DFT results

Within r²SCAN+SOC, Sr2Li2CoO2S2 (#139) (uniaxial strain ε = +1.5% along [001]) is found to have a net magnetic moment μ of 0.2 μB per atom. Ga3AlBN5 (#160) was studied in PET-MAD-S 1.6 (machine-learned potential), where its E_f equals -0.8 eV per atom. MnAlH6 (#148) was studied in DFT (LDA), where its net magnetic moment μ equals 0.3 μB per atom. BaBiSbO6 (#149) was studied in DFT (r2SCAN), where its crystallographic density D_x equals 6.245 g/cm3, its mean distance to the closest neighbouring atom equals 2.096 Å, its lattice parameter along the a axis equals 5.475 Å, its c equals 5.778 Å, its mean interatomic distance between antimony and its 6 nearest neighbouring atoms equals 2.003 Å and its mean interatomic distance between bismuth and its 6 nearest neighbouring atoms equals 2.115 Å. MgZn3S2Se2 (#160) (uniaxial strain ε = -0.5% along [0001]) was studied in DFT (PBEsol), where its total energy per atom referenced to zero strain equals 0.170 meV atom⁻¹ and its longitudinal stress in uniaxial tension (+) or compression (−) equals -0.504 GPa. Within hybrid DFT (HSE06), Cs2KMoF6 (Fm-3m) is found to have a lowest ω_opt(Γ) (< 0 if imaginary) of 30.84 cm⁻¹. Within SCAN, PbGe4C (#156) is found to have a volume per atom of 20 Å^3/atom. Hf3MoIr2 (#65) was studied in DFT (r2SCAN), where its crystallographic density D_x equals 16.11 g/cm3, its mean distance to the closest neighbouring atom equals 2.822 Å, its lattice parameter along the a axis equals 4.576 Å, its b-axis length equals 13.74 Å, its c equals 3.330 Å and its mean Hf-site bond distance (CN = 8) equals 2.831 Å.